fcc Cu(100) deposited on HfO2(010) (Pbca) by r2SCAN+rVV10 (remark: this method failed a lab check: work of separation) -> work of separation 1.52 J/m²
cubic NiAl(110) deposited on bcc Mo(110) by r2SCAN+rVV10 -> work of separation 4.20 J/m², shortest distance across 2.59 Å, contact potential 0.09 eV
Sn(100)/Sr-terminated SrSnO3(010) (orthorhombic perovskite structure) by r2SCAN+rVV10 (remark: this method failed a lab check: a work of adhesion's change between two substrates) -> work of separation 0.60 J/m², work of adhesion (at most twice the metal's surface energy) 0.60 J/m², contact angle 89 degrees
Pt(111) on CaTiO3(100) (orthorhombic perovskite structure) by r2SCAN+rVV10 (remark: this method failed a lab check: a work of adhesion's change between two substrates) -> work of separation 1.15 J/m², work of adhesion (at most twice the metal's surface energy) 1.15 J/m², contact angle 117 degrees
rhombohedral RbSmSe2(10-11) deposited on tetragonal InGaP2(112) [zincblende (110)] by r2SCAN+rVV10 -> work of separation 0.54 J/m², shortest distance across 2.49 Å, interface dipole -1.48 eV
tetragonal TiGa3(001) deposited on hexagonal BeO(10-10) by r2SCAN+rVV10 (remark: this method failed a lab check: work of separation) -> work of separation 0.80 J/m²
Fm-3m Ni(100) on Fm-3m ZrN(100) by r2SCAN+rVV10 -> work of separation 3.09 J/m², shortest distance across 2.08 Å, contact potential 2.99 eV
P42/mnm TaO2(110) on Fm-3m TaN(100) by r2SCAN+rVV10 -> work of separation 1.86 J/m², shortest distance across 2.04 Å, contact potential 1.55 eV
triclinic HfZrO4(001) [baddeleyite (001)] deposited on orthorhombic Rb2S3(010) by r2SCAN+rVV10 -> work of separation 1.11 J/m², shortest distance across 2.65 Å, interface dipole 0.88 eV
monoclinic CuNbO3(110) deposited on InSe(0001) (P6_3/mmc) by r2SCAN+rVV10 -> work of separation 0.33 J/m², shortest distance across 2.70 Å, interface dipole 0.12 eV
hexagonal Zr3Al3C5(0001) deposited on hexagonal AuSn(0001) by r2SCAN+rVV10 -> work of separation 2.21 J/m², shortest distance across 2.39 Å, contact potential -1.19 eV
Re(0001)/La2SiO5(100) (X1 oxyorthosilicate structure) by r2SCAN+rVV10 (remark: this method failed a lab check: a work of adhesion's change between two substrates) -> work of separation 1.41 J/m², work of adhesion (at most twice the metal's surface energy) 1.41 J/m², contact angle 124 degrees